Formula  Space group  Functional  Result
Bi2Pd8Te  No. 12  DFT (r2SCAN)  L* (CIELAB colour) 79; redness (a*) 1; colour coordinate b* 4; CIELAB chroma C* 4
Ag2AsOF5  Imm2  DFT (r2SCAN)  average electron effective mass 0.55 m0
Al4Rh5Ni  No. 123  DFT (r2SCAN)  interband ε2 at 3 eV 12; interband ε2 at 5 eV 4.9
CoMn2Sb  No. 44  DFT (r2SCAN)  volume per atom 15 Å³/atom